First-principles data

Q: What does MS2 give for cubic ordered Ta0.5Nb0.5 (Pm-3m, cubic) (remark: doubtful: it includes the strain energy of another functional's geometry)?
A: The mixing enthalpy (reference states: Nb and Ta, both in space group Im-3m) is -2.279 meV per atom.